Computed values

We ran r2SCAN+rVV10 on a neutral Sb atom on N's site in H-precovered GaN(000-1) (0.75 ML H coverage, 1.05 nm² surface cell) (remark: this method missed its lab check; includes a rearrangement of the surface) and found that its segregation energy from the fifth atomic layer to the top atomic layer (a covered site) (negative if favourable) is -2.69 eV, its segregation energy from the fifth atomic layer to the top atomic layer (a threefold site) (negative if favourable) is -4.74 eV and its segregation energy from the fifth atomic layer to the third atomic layer (negative if favourable) is -0.68 eV.